1. BaPt4In6 in I-42m, (001) surface, 5.0 Å film: PBEsol surface energy 1.1 J/m²